compound & space group & theory & mean Bader charge (Ti) [e] & mean Bader charge (Nb) [e] & mean Bader charge (Co) [e] \\
\hline
Ti$_4$NbCo$_3$ & Pmmm, orthorhombic & DFT-r2SCAN & 1.16 & -0.71 & -1.31 \\